revTPSS predicts that RbLaO2 (space group R3m) (remark: doubtful) has a directionally averaged hole effective mass (harmonic mean) of 2.799 m_0.